Computed values

| compound | case | theory | remark | net unpaired spin inside the atomic Voronoi polyhedron [electrons] |
|---|---|---|---|---|
| zinc-blende carborundum | boron substitutional on carbon next to a boron substitutional on carbon, 3C polytype, charge +1, spin 1/2, about Cs symmetry, nucleus: Si with 3 C at 1.88 to 1.89 Å and 1 B at 1.94 Å, 1.94 Å from the atom with the most spin, mean of 2 alike | DD-PBE0 on HSE06 geometries | probably depends on the cell's size | 0.002 |